crystal & system & method & remark & harmonic wavenumber (intensity-weighted mean) [cm-1] & harmonic wavenumber with D in place of H [cm-1] \\
\hline
α-cristobalite SiO$_2$(101) surface with 4.9 single silanol groups per nm² & band of the Si-O stretch of OH bonded to Si (mixed with the motion of the slab's own bonds; the lower in wavenumber of 2 such; 2 modes per cell) at the reacting site after the step O-H* + SiMe3(NEt2) → O-SiMe2(NEt2)* + CH4, 1.6 nm² cell & r²SCAN+rVV10 & such values missed their lab check in r2SCAN+rVV10; the product may have lower forms & 909 & 865 \\